## Mg1 O1 [Fm-3m], primary O recoil, PKA coordinated by 6 Mg, 184-atom supercell, 0 K, recoil direction [0.2 -0.44 1], 26° from the direction to a bonded neighbor, impact parameter 0.8 Å with the Mg atom 4.6 Å ahead, single trajectory, PKA energy 42.8 eV
r2SCAN results
remark: not checked against measurements
max. PE over trajectory frames (perfect lattice taken as zero): 31.54 eV

## C1 Si1 [P6_3mc], primary C recoil, 4H polytype, on one of the polytype's inequivalent sites, bonded to 4 Si, 192-atom cell at 0 K, kicked about 3° off [11-20], 36° from pointing at a bonded neighbour, on a line that passes 0.2 Å from the C atom 3.1 Å ahead, one trajectory after a recoil of 20.6 eV
HSE06 on r2SCAN geometries results
remark: not checked against measurements
max. PE over trajectory frames (perfect lattice taken as zero): 17.90 eV

## Si [Fd-3m], primary Si recoil, PKA coordinated by 4 Si, 144-atom supercell, 0 K, recoil direction [0.29 0 -1], 44° from the direction to a bonded neighbor, impact parameter 1.4 Å with the Si atom 4.3 Å ahead, single trajectory, PKA energy 24.8 eV
PBEsol on r2SCAN geometries results
remark: not checked against measurements
max. PE over trajectory frames (perfect lattice taken as zero): 16.73 eV

## ordered Si0.5Ge0.5 [F-43m], primary Si recoil, PKA bonded to 4 Ge, 144-atom supercell, T = 0 K, recoil about 3° off [100] and 53° from the direction to a bonded neighbor, impact parameter 1.8 Å with the Ge atom 4.2 Å ahead, single trajectory at a PKA energy of 18.8 eV
r2SCAN molecular dynamics results
potential energy increase ΔU with respect to the ideal lattice after 36.44 fs: 10.08 eV
potential energy increase ΔU with respect to the ideal lattice after 55.5 fs: 11.61 eV
potential energy increase ΔU with respect to the ideal lattice after 82.8 fs: 12.83 eV
potential energy increase ΔU with respect to the ideal lattice after 122.29 fs: 15.38 eV
potential energy increase ΔU with respect to the ideal lattice after 187.2 fs: 13.87 eV
potential energy increase ΔU with respect to the ideal lattice after 277.9 fs: 13.71 eV